| compound | case | method | interatomic distance R(Mo-C) for the bond cleaved during the reaction [Å] | Mo-C Mayer bond order (bond broken by the reaction) | interatomic distance R(Ge-H) for the bond cleaved during the reaction [Å] | Ge-H Mayer bond order (bond broken by the reaction) | Mo–H distance (bond formed in the reaction) [Å] | Mayer bond order of the Mo–H bond formed in the reaction |
|---|---|---|---|---|---|---|---|---|
| the product complex of the gas-phase ligand exchange Mo(CH2CHCH2)Cp(CO)2 + GeH4 → MoHCp(CO)2 + GeH3CH2CHCH2 | singlet | ωB97X-D3(BJ) | 2.25 | 1.46 | 3.20 | 0.00 | 1.76 | 0.52 |